First-principles data

| formula | symmetry | system | method | computed bandgap [eV] |
|---|---|---|---|---|
| RuCo2CuRh2Al6 | Pmm2 | - | HSEsol | 0.0 |
| Ga<sub>3</sub>Al<sub>3</sub>N<sub>4</sub>As<sub>2</sub> | P3m1 | - | hybrid DFT (HSE06) | 0.0 |
| HfTaTeSSe<sub>2</sub> | C2/m | under biaxial strain of +0.8% in the (010) plane | r2SCAN+D3(BJ) | 0.0 |
| TlCoCl<sub>3</sub> | P6<sub>3</sub>/mmc | +−+− spin arrangement | DFT-PBEsol | 0.0 |